Formula  System  Method  Remark  Result
gas-phase ligand exchange Hf(N(CH₃)₂)4 + SiCl₄ → Hf(N(CH₃)₂)3Cl + SiCl₃N(CH₃)₂  -  transition-state theory with Eckart tunneling on r2SCAN-D4//ωB97X-D3(BJ)  not checked against measurements; a far lower saddle may exist; overstated, as the saddle lies below the reactants  log₁₀[k∞(100 °C)/(cm³ molec⁻¹ s⁻¹)] -12.6; log₁₀[k∞(200 °C)/(cm³ molec⁻¹ s⁻¹)] -13.5; log₁₀[k∞(300 °C)/(cm³ molec⁻¹ s⁻¹)] -14.1; log₁₀[k∞(400 °C)/(cm³ molec⁻¹ s⁻¹)] -14.4
gas-phase reaction between Ta(CH₃)₃Cl₂ and OH yielding Ta(CH₂)(CH₃)₂Cl₂ and H₂O by abstraction  -  transition-state theory with Eckart tunneling on CCSD(T)//ωB97X-D3(BJ)  not checked against measurements; overstated, as the saddle lies below the reactants; the pair may be trapped as a complex; its basis overbinds saddles with such heavy atoms, so the barrier is probably too low  log₁₀[k∞(100 °C)/(cm³ molec⁻¹ s⁻¹)] -9.3; log₁₀[k∞(200 °C)/(cm³ molec⁻¹ s⁻¹)] -9.5; log₁₀[k∞(300 °C)/(cm³ molec⁻¹ s⁻¹)] -9.9; log₁₀[k∞(400 °C)/(cm³ molec⁻¹ s⁻¹)] -10.2
gas-phase protolysis Sc(acac)3 + HCl → Sc(acac)2Cl + Hacac  Hacac: acetylacetone (enol), acac: acetylacetonate  transition-state theory with Eckart tunneling on PW6B95-D3(BJ)//ωB97X-D3(BJ)  the same calculation in ωB97M-V missed its lab check on rates  log₁₀[k∞(100 °C)/(cm³ molec⁻¹ s⁻¹)] -15.1; log₁₀[k∞(200 °C)/(cm³ molec⁻¹ s⁻¹)] -14.9; log₁₀[k∞(300 °C)/(cm³ molec⁻¹ s⁻¹)] -14.8; log₁₀[k∞(400 °C)/(cm³ molec⁻¹ s⁻¹)] -14.6
protolytic elimination of HF from WOFI₃ + HI to form WOI₄ in the gas phase  -  transition-state theory with Eckart tunneling on r2SCAN-D4//ωB97X-D3(BJ)  the same calculation in ωB97M-V missed its lab check on rates  log₁₀[k∞(100 °C)/(cm³ molec⁻¹ s⁻¹)] -21.2; log₁₀[k∞(200 °C)/(cm³ molec⁻¹ s⁻¹)] -19.8; log₁₀[k∞(300 °C)/(cm³ molec⁻¹ s⁻¹)] -18.8; log₁₀[k∞(400 °C)/(cm³ molec⁻¹ s⁻¹)] -18.1
protolytic elimination of H₂ from AlH(CH₃)₂ + CH₃CH₂OH to form Al(CH₃CH₂O)(CH₃)₂ in the gas phase  -  transition-state theory with Eckart tunneling on PW6B95-D3(BJ)//ωB97X-D3(BJ)  the same calculation in ωB97M-V missed its lab check on rates; overstated, as the saddle lies below the reactants  log₁₀[k∞(100 °C)/(cm³ molec⁻¹ s⁻¹)] -10.4; log₁₀[k∞(200 °C)/(cm³ molec⁻¹ s⁻¹)] -11.3; log₁₀[k∞(300 °C)/(cm³ molec⁻¹ s⁻¹)] -11.8; log₁₀[k∞(400 °C)/(cm³ molec⁻¹ s⁻¹)] -12.2
protolytic elimination of HF from Ru(NH₂)F₄ + NH₃ to form Ru(NH₂)₂F₃ in the gas phase  -  transition-state theory with Eckart tunneling on ωB97M-V//ωB97X-D3(BJ)  this method missed its lab check on rates; overstated, as the saddle lies below the reactants  log₁₀[k∞(100 °C)/(cm³ molec⁻¹ s⁻¹)] -9.5; log₁₀[k∞(200 °C)/(cm³ molec⁻¹ s⁻¹)] -10.2; log₁₀[k∞(300 °C)/(cm³ molec⁻¹ s⁻¹)] -10.7; log₁₀[k∞(400 °C)/(cm³ molec⁻¹ s⁻¹)] -11.1
the gas-phase protolysis Ru(C2H5)Cp(CO)2 + PH3 → Ru(PH2)Cp(CO)2 + C2H6  -  transition-state theory with Eckart tunneling on PBE0-D3(BJ)//ωB97X-D3(BJ)  the same calculation in ωB97M-V missed its lab check on rates; part of the path wasn't followed, so the barrier may be higher  log₁₀[k∞(100 °C)/(cm³ molec⁻¹ s⁻¹)] -37.8; log₁₀[k∞(200 °C)/(cm³ molec⁻¹ s⁻¹)] -32.7; log₁₀[k∞(300 °C)/(cm³ molec⁻¹ s⁻¹)] -29.3; log₁₀[k∞(400 °C)/(cm³ molec⁻¹ s⁻¹)] -26.9
gas-phase reaction Hf(MeCp)2(CH3)2 + Si(O)(OSiH3)2 → Hf(OSi(OSiH3)2(cyclo[C(CH3)CHCHCHCH]))(MeCp)(CH3)2  second reactant: a molecular model of a silanone, which is an Si=O; surface modeled: silica  transition-state theory with Eckart tunneling on r2SCAN-D4//ωB97X-D3(BJ)  not checked against measurements; a lower saddle may exist  log₁₀[k∞(100 °C)/(cm³ molec⁻¹ s⁻¹)] -21.1; log₁₀[k∞(200 °C)/(cm³ molec⁻¹ s⁻¹)] -20.4; log₁₀[k∞(300 °C)/(cm³ molec⁻¹ s⁻¹)] -20.0; log₁₀[k∞(400 °C)/(cm³ molec⁻¹ s⁻¹)] -19.6
protolytic elimination of HCl from RhCl₃ + PH₃ to form Rh(PH₂)Cl₂ in the gas phase  -  transition-state theory with Eckart tunneling on PW6B95-D3(BJ)//ωB97X-D3(BJ)  the same calculation in ωB97M-V missed its lab check on rates; in ωB97M-V at 300 °C it's limited by collisions, so only an upper bound; a ground state's spin is unsure; needs a change of spin, so may be far slower; overstated, as the saddle lies below the reactants  log10 of the HPL rate coefficient (cm³ molecule⁻¹ s⁻¹) on the singlet PES at 100 °C -9.4; log10 of the HPL rate coefficient (cm³ molecule⁻¹ s⁻¹) on the singlet PES at 200 °C -9.3; log10 of the HPL rate coefficient (cm³ molecule⁻¹ s⁻¹) on the singlet PES at 300 °C -9.3; log10 of the HPL rate coefficient (cm³ molecule⁻¹ s⁻¹) on the singlet PES at 400 °C -9.3
gas-phase reaction Mo((CH3)3CN)2(N(CH3)2)2 + SiH3OH → Mo((CH3)3CN)2(N(CH3)2)(OSiH3) + HN(CH3)2  second reactant: a molecular model of a lone silanol, in its smallest model; surface modeled: silica  transition-state theory with Eckart tunneling on r2SCAN-D4//ωB97X-D3(BJ)  not checked against measurements; overstated, as the saddle lies below the reactants  log₁₀[k∞(100 °C)/(cm³ molec⁻¹ s⁻¹)] -14.2; log₁₀[k∞(200 °C)/(cm³ molec⁻¹ s⁻¹)] -14.6; log₁₀[k∞(300 °C)/(cm³ molec⁻¹ s⁻¹)] -14.8; log₁₀[k∞(400 °C)/(cm³ molec⁻¹ s⁻¹)] -15.0
gas-phase ligand exchange MoO2(acac)2 + BH3 → MoH(O)2(acac) + BH2OC(CH3)(CHC(CH3)(O))  acac: acetylacetonate  transition-state theory with Eckart tunneling on r2SCAN-D4//ωB97X-D3(BJ) (ωB97X-V for some structures)  not checked against measurements; overstated, as the saddle lies below the reactants  log₁₀[k∞(100 °C)/(cm³ molec⁻¹ s⁻¹)] -14.6; log₁₀[k∞(200 °C)/(cm³ molec⁻¹ s⁻¹)] -14.3; log₁₀[k∞(300 °C)/(cm³ molec⁻¹ s⁻¹)] -14.1; log₁₀[k∞(400 °C)/(cm³ molec⁻¹ s⁻¹)] -14.0
Cu(Me-amd) + H → Cu(CH₃NC(CH₃)NCH₂) + H₂ in the gas phase  Me-amd: N,N'-dimethylacetamidinate  transition-state theory with Eckart tunneling on CCSD(T)//ωB97X-D3(BJ)  not checked against measurements; in ωB97M-V at 300 °C it's limited by collisions, so only an upper bound; overstated, as the saddle lies below the reactants; its basis overbinds saddles with such heavy atoms, so the barrier is probably too low  log₁₀[k∞(100 °C)/(cm³ molec⁻¹ s⁻¹)] -8.7; log₁₀[k∞(200 °C)/(cm³ molec⁻¹ s⁻¹)] -8.6; log₁₀[k∞(300 °C)/(cm³ molec⁻¹ s⁻¹)] -8.6; log₁₀[k∞(400 °C)/(cm³ molec⁻¹ s⁻¹)] -8.5
gas-phase abstraction Ru(cymene)(chd) + OH → Ru(cyclo[CH2CHCHCHCHCH])(cymene) + H2O  chd: 1,3-cyclohexadiene, cymene: p-cymene  transition-state theory with Eckart tunneling on PW6B95-D3(BJ)//ωB97X-D3(BJ)  not checked against measurements; overstated, as the saddle lies below the reactants  log₁₀[k∞(100 °C)/(cm³ molec⁻¹ s⁻¹)] -10.7; log₁₀[k∞(200 °C)/(cm³ molec⁻¹ s⁻¹)] -11.2; log₁₀[k∞(300 °C)/(cm³ molec⁻¹ s⁻¹)] -11.5; log₁₀[k∞(400 °C)/(cm³ molec⁻¹ s⁻¹)] -11.7
gas-phase protolysis Sc(Me-amd)3 + N2H4 → Sc(Me-amd)2(NH2NH) + HMe-amd  HMe-amd: N,N'-dimethylacetamidine, Me-amd: N,N'-dimethylacetamidinate  transition-state theory with Eckart tunneling on PBE0-D3(BJ)//ωB97X-D3(BJ)  the same calculation in ωB97M-V missed its lab check on rates; overstated, as the saddle lies below the reactants  log₁₀[k∞(100 °C)/(cm³ molec⁻¹ s⁻¹)] -14.6; log₁₀[k∞(200 °C)/(cm³ molec⁻¹ s⁻¹)] -13.0; log₁₀[k∞(300 °C)/(cm³ molec⁻¹ s⁻¹)] -12.9; log₁₀[k∞(400 °C)/(cm³ molec⁻¹ s⁻¹)] -13.1
gas-phase protolysis MoH2(EtCp)2 + N2H4 → MoH2(NH2NH)(EtCp) + EtCpH  EtCpH: 1-ethylcyclopentadiene  transition-state theory with Eckart tunneling on r2SCAN-D4//ωB97X-D3(BJ)  the same calculation in ωB97M-V missed its lab check on rates  log₁₀[k∞(100 °C)/(cm³ molec⁻¹ s⁻¹)] -33.7; log₁₀[k∞(200 °C)/(cm³ molec⁻¹ s⁻¹)] -29.8; log₁₀[k∞(300 °C)/(cm³ molec⁻¹ s⁻¹)] -27.2; log₁₀[k∞(400 °C)/(cm³ molec⁻¹ s⁻¹)] -25.3
gas-phase reaction Si(CH₃)₃(N(CH₃)₂) + PH₃ → CH₃Si(CH₃)₂PH₂ + HN(CH₃)₂  -  transition-state theory with Eckart tunneling on ωB97M-V//ωB97X-D3(BJ)  this method missed its lab check on rates  log₁₀[k∞(100 °C)/(cm³ molec⁻¹ s⁻¹)] -34.8; log₁₀[k∞(200 °C)/(cm³ molec⁻¹ s⁻¹)] -30.4; log₁₀[k∞(300 °C)/(cm³ molec⁻¹ s⁻¹)] -27.5; log₁₀[k∞(400 °C)/(cm³ molec⁻¹ s⁻¹)] -25.5
gas-phase ligand exchange Pt(CH3)3Cp + GeH4 → PtH(CH3)2Cp + GeH3CH3  -  transition-state theory with Eckart tunneling on r2SCAN-D4//ωB97X-D3(BJ)  not checked against measurements; part of the path wasn't followed, so the barrier may be higher  log₁₀[k∞(100 °C)/(cm³ molec⁻¹ s⁻¹)] -32.5; log₁₀[k∞(200 °C)/(cm³ molec⁻¹ s⁻¹)] -28.6; log₁₀[k∞(300 °C)/(cm³ molec⁻¹ s⁻¹)] -26.0; log₁₀[k∞(400 °C)/(cm³ molec⁻¹ s⁻¹)] -24.2
the gas-phase abstraction Co(Me-amd)2 + OH → Co(CH3NC(CH2)NCH3)(Me-amd) + H2O  Me-amd: N,N'-dimethylacetamidinate  transition-state theory with Eckart tunneling on ωB97M-V//ωB97X-D3(BJ)  not checked against measurements; overstated, as the saddle lies below the reactants  log₁₀[k∞(100 °C)/(cm³ molec⁻¹ s⁻¹)] -9.3; log₁₀[k∞(200 °C)/(cm³ molec⁻¹ s⁻¹)] -9.7; log₁₀[k∞(300 °C)/(cm³ molec⁻¹ s⁻¹)] -10.2; log₁₀[k∞(400 °C)/(cm³ molec⁻¹ s⁻¹)] -10.5
the gas-phase ligand exchange BCl(CH3)2 + Al(CH3)3 → B(CH3)3 + Al(CH3)2Cl  -  transition-state theory with Eckart tunneling on PBE0-D3(BJ)//ωB97X-D3(BJ)  not checked against measurements; overstated, as the saddle lies below the reactants  log₁₀[k∞(100 °C)/(cm³ molec⁻¹ s⁻¹)] -12.8; log₁₀[k∞(200 °C)/(cm³ molec⁻¹ s⁻¹)] -13.3; log₁₀[k∞(300 °C)/(cm³ molec⁻¹ s⁻¹)] -13.6; log₁₀[k∞(400 °C)/(cm³ molec⁻¹ s⁻¹)] -13.7
the gas-phase protolysis TiI4 + CH3CH2OH → Ti(CH3CH2O)I3 + HI  -  transition-state theory with Eckart tunneling on ωB97M-V//ωB97X-D3(BJ)  this method missed its lab check on rates  log₁₀[k∞(100 °C)/(cm³ molec⁻¹ s⁻¹)] -16.4; log₁₀[k∞(200 °C)/(cm³ molec⁻¹ s⁻¹)] -16.0; log₁₀[k∞(300 °C)/(cm³ molec⁻¹ s⁻¹)] -15.7; log₁₀[k∞(400 °C)/(cm³ molec⁻¹ s⁻¹)] -15.4
ligand redistribution NiHCl(g) + SiH₄(g) → NiH₂(g) + SiH₃Cl(g)  -  transition-state theory with Eckart tunneling on r2SCAN-D4//ωB97X-D3(BJ)  not checked against measurements  log₁₀[k∞(100 °C)/(cm³ molec⁻¹ s⁻¹)] -18.0; log₁₀[k∞(200 °C)/(cm³ molec⁻¹ s⁻¹)] -16.3; log₁₀[k∞(300 °C)/(cm³ molec⁻¹ s⁻¹)] -15.4; log₁₀[k∞(400 °C)/(cm³ molec⁻¹ s⁻¹)] -14.8
the gas-phase addition Ta((CH3)3CN)(N(CH3)2)3 + BCl3 → Ta(BCl2NC(CH3)3)(N(CH3)2)3Cl  -  transition-state theory with Eckart tunneling on ωB97M-V//ωB97X-D3(BJ)  not checked against measurements; a lower saddle may exist; overstated, as the saddle lies below the reactants; may be far slower at low pressure  log₁₀[k∞(100 °C)/(cm³ molec⁻¹ s⁻¹)] -14.5; log₁₀[k∞(200 °C)/(cm³ molec⁻¹ s⁻¹)] -14.7; log₁₀[k∞(300 °C)/(cm³ molec⁻¹ s⁻¹)] -14.9; log₁₀[k∞(400 °C)/(cm³ molec⁻¹ s⁻¹)] -14.9
the gas-phase abstraction SiH2I2 + Br → SiHI2 + HBr  -  transition-state theory with Eckart tunneling on ωB97M-V//ωB97X-D3(BJ)  overstated, as the saddle lies below the reactants  log₁₀[k∞(100 °C)/(cm³ molec⁻¹ s⁻¹)] -11.8; log₁₀[k∞(200 °C)/(cm³ molec⁻¹ s⁻¹)] -11.7; log₁₀[k∞(300 °C)/(cm³ molec⁻¹ s⁻¹)] -11.6; log₁₀[k∞(400 °C)/(cm³ molec⁻¹ s⁻¹)] -11.5
protolytic elimination of H₂ from GeH₄ + H₂O₂ to form GeH₃OOH in the gas phase  -  transition-state theory with Eckart tunneling on ωB97M-V//ωB97X-D3(BJ)  this method missed its lab check on rates  log₁₀[k∞(100 °C)/(cm³ molec⁻¹ s⁻¹)] -37.1; log₁₀[k∞(200 °C)/(cm³ molec⁻¹ s⁻¹)] -32.0; log₁₀[k∞(300 °C)/(cm³ molec⁻¹ s⁻¹)] -28.5; log₁₀[k∞(400 °C)/(cm³ molec⁻¹ s⁻¹)] -26.1